First-principles data

formula	space group	theory	energy of formation [eV per atom]
PbNbSe2	P63/mmc	r2SCAN+rVV10	-0.8
BaBiPo2Te	P2_1/m, No. 11	rev-vdW-DF2	-0.8